{"compound": "aqueous hydrolysis of the silicon–nitrogen bond by H2O in silicon nitride modeled as the Si(OH)3-NHSi(OH)3 cluster", "system": "associative reaction in pure water with 3 more waters included explicitly", "method": "B3LYP-D4/C-PCM", "remark": "this method missed its lab check; ωB97M-V's Si-N barriers are far below those from measured etch rates", "Gibbs energy rise at 25 °C (between the two points that set ωB97M-V's barrier) [kJ/mol]": 72.0}